At the PBEsol level, the band of the Si-O stretch of OH bonded to Hf and Si (one mode per cell) at the reacting site before the step O-HfCl3* + Me2NNH2 → O-HfCl2(NHNMe2)* + HCl (earlier: HfCl4 binds at O-H and loses Cl as HCl) on α-cristobalite SiO₂(101) surface with 4.9 single silanol groups per nm² (1.6 nm² per periodic cell) (remark: not checked against measurements; less sure, as it couples to atoms that were held) shows an out-of-plane IR intensity per cell of 26 km/mol.